KLi2AsBr6 in R-3, (11-20) surface, 13.4 Å film by LDA (remark: doubtful: it includes the strain energy of another functional's geometry) -> surface formation energy 0.24 J/m^2
Au-Sn compound Au2Sn3 in No. 194, (0001) surface, 13.1 Å film by rev-vdW-DF2 (remark: doubtful: it includes the strain energy of another functional's geometry) -> surface formation energy 0.65 J/m^2
Ca3YHf2As6 in C2/m, (010) surface, 17.8 Å film by HSE06 (remark: doubtful: it includes the strain energy of another functional's geometry) -> surface formation energy 1.13 J/m^2
lanthanum aluminum germanide (LaAlGe2) in No. 63, (001) surface, 7.1 Å film by BEEF-vdW (remark: doubtful: it includes the strain energy of another functional's geometry) -> surface formation energy 0.49 J/m^2
Sr-Ag-In compound Sr2Ag2In in No. 15, (010) surface, 12.2 Å film by rev-vdW-DF2 (remark: doubtful: it includes the strain energy of another functional's geometry) -> surface formation energy 0.80 J/m^2
cesium rubidium bismuth sulfide (CsRbBi2S4) in No. 5, (100) surface, 11.8 Å film by r2SCAN -> surface formation energy 0.24 J/m^2
LiTl2TiCl6 in R-3, (10-10) surface, 6.0 Å film by r2SCAN+rVV10 (remark: doubtful: it includes the strain energy of another functional's geometry) -> surface formation energy 0.33 J/m^2
Ni-Au-Zn compound Ni2AuZn in No. 59, (100) surface, 10.6 Å film by r2SCAN -> surface formation energy 1.51 J/m^2
Co-Ni compound Co4Ni5 in No. 139, (100) surface, 14.7 Å film by r2SCAN -> surface formation energy 2.56 J/m^2
Ti-Mo compound TiMo3 in No. 65, (100) surface, 9.4 Å film by LDA (remark: doubtful: it includes the strain energy of another functional's geometry) -> surface formation energy 3.51 J/m^2
Ba-Ag-Zn compound BaAg5Zn2 in No. 71, (010) surface, 11.4 Å film by HSE06 (remark: doubtful: it includes the strain energy of another functional's geometry) -> surface formation energy 0.68 J/m^2
Sr2Cu in I4/mmm, (101) surface, 11.0 Å film by r2SCAN -> surface formation energy 0.52 J/m^2